First-principles data

When orthorhombic HfNb2TiO8 in No. 35 is calculated with PBEsol, the magnetic moment per atom is 0.13 μB/atom.

When monoclinic La2NiPtO6 in No. 14 is calculated with HSE06, the magnetic moment per atom is 0.20 μB/atom.